{"formula": "NiRu2Zn", "sg": "P4/mmm", "xc": "PBEsol", "heat of formation [eV per atom]": 0.2}